Computed values

Al2Fe25 (I4/mmm, tetragonal) (middle pair) was studied in HSE12s (remark: doubtful: it includes the strain energy of another functional's geometry), where its pair interaction energy (negative = attractive) equals 76.10 eV. Within DFT (PBEsol), Ti2Cu2Al11Ga (P1, triclinic) (large pair separation) (remark: doubtful: the cells may differ in a second way, such as a distortion that only some of them made, so their differences needn't come from the stated change) is found to have a pair interaction energy (negative = attractive) of -0.123 eV. Sc3Al3SiN5 (Cm, monoclinic) (close dopant pair) was studied in DFT (PBEsol) (remark: doubtful: the cells may differ in a second way, such as a distortion that only some of them made, so their differences needn't come from the stated change), where its pair interaction energy (negative = attractive) equals -4.518 eV. Within optPBE-vdW, Ca2Mg25Sc18Ru9 (Cmmm, orthorhombic) (middle pair) (remark: doubtful: it includes the strain energy of another functional's geometry) is found to have a pair interaction energy (negative = attractive) of -0.129 eV. Te3Se8IO3 (P1, triclinic) (large pair separation) was studied in DFT (PBEsol) (remark: doubtful: the reference from which the result counts may be unsound), where its pair interaction energy (negative = attractive) equals -0.574 eV. Sc4CdGa11 (Ama2) (far pair) was studied in HSE06 hybrid DFT (remark: doubtful: it includes the strain energy of another functional's geometry), where its pair interaction energy (negative = attractive) equals 0.037 eV. Within PET-OMat-S (machine-learned potential), Cs6Pt3CP5 (P1, triclinic) (large pair separation) is found to have a pair interaction energy (negative = attractive) of -0.002 eV. Within SevenNet-0 (machine-learned potential), YMg7C8N16 (C2/m) (middle pair) is found to have a pair interaction energy (negative = attractive) of 0.247 eV. Within HSE06 hybrid DFT, Ag9AuSn4 (P-1, triclinic) (close dopant pair) (remark: doubtful: it includes the strain energy of another functional's geometry) is found to have a pair interaction energy (negative = attractive) of 0.041 eV. Hf6NiPd5Ga6 (P3, trigonal) (large pair separation) was studied in PET-OMat-S (machine-learned potential), where its pair interaction energy (negative = attractive) equals -0.030 eV. La6Pd12PtZn4 (Im-3m, cubic) (large pair separation) was studied in HISS (remark: doubtful: it includes the strain energy of another functional's geometry), where its pair interaction energy (negative = attractive) equals 0.009 eV. Ca3Ta3WN7Cl (Cm, monoclinic) (close dopant pair) was studied in DFT-LDA (remark: doubtful: it includes the strain energy of another functional's geometry), where its pair interaction energy (negative = attractive) equals -3.817 eV.